Formula, Symmetry, System, Functional, Remark, Result
WCr₂PtC, "P4/mmm, tetragonal", (001) in-plane biaxial strain of +0.5%, HSE06, -, total magnetic moment per atom 0.00 μB per atom
In3PSb2, P4/mmm, -, HSE06, -, mean atomic volume 24.5 Å³ per atom
Pb₃SnHgS₅, "R3m, rhombohedral", -, PET-OMat-S (machine-learned potential), without LO-TO splitting, top zone-centre optical mode 229 cm⁻¹
NiAgCu5, R3m, -, HSE06, -, calculated band gap 0.00 eV
cubic CsCdCl₃, "Pm3̄m, cubic", -, PBEsol, without LO-TO splitting, top zone-centre optical mode 236 cm⁻¹
demicheleite-(Br) (BiSBr), -, "ε_biax = +3.6% in the (010) plane, all other strains zero", PET-MAD-S 1.6+D3(BJ) (machine-learned potential), -, strain energy 8.835 meV/atom; avg. in-plane stress (+ = tension) 1.222 GPa
ZrTaSTe₃, "P3m1, trigonal", (0001) in-plane biaxial strain of -1.5%, optB88-vdW, -, mean atomic volume 26.4 Å³ per atom
TaAu₆Ni₂, "C2/m, monoclinic", -, MACE-MPA-0 (machine-learned potential), -, enthalpy of formation -0.01 eV/atom
Pb₂HgO₂Cl₂, "C2/m, monoclinic", -, SevenNet-l3i5 (machine-learned potential), -, mean atomic volume 23.9 Å³ per atom
BaIrRh2In4, R-3m, +1.5% biaxial strain in the (11-20) plane, HSE06, -, calculated band gap 0.00 eV
Zn₂OCl₂, "Fddd, orthorhombic", +0.5% uniaxial deformation along [001], r2SCAN0, -, calculated band gap 4.99 eV
B2 NiGa, Pm-3m, -, rSCAN, -, "near-Fermi-level density of states (DOS, window half-width ≈ 0.2 eV) 0.413 states/eV per atom; average band velocity magnitude at E_F 7.209 10⁵ m/s"
CuCoF₄, "Immm, orthorhombic", -, PBEsol, -, mean atomic volume 11.3 Å³ per atom
ordered ZrSiTe₀.₅Se₀.₂₅S₀.₂₅, "Imm2, orthorhombic", -, PBEsol, -, calculated band gap 0.00 eV
RbAgBr₃, "I4/m, tetragonal", -, PET-MAD-S 1.6 (machine-learned potential), without LO-TO splitting, top zone-centre optical mode 197 cm⁻¹
Eu₂H₃Cl, "P3̄m1, trigonal", (0001) in-plane biaxial strain of +2.4%, HSE06, -, mean atomic volume 16.6 Å³ per atom